First-principles data

| formula | space group | case | method | E_vac − E_VBM [eV] |
|---|---|---|---|---|
| Cu₃Ga₃Al₂(NH₃)₂Se₉ | C2 | (100) slab | r2SCAN+rVV10 | 1.70 |
| Gd3ZrO5N | Cmc21 | (110) surface | r²SCAN | 4.51 |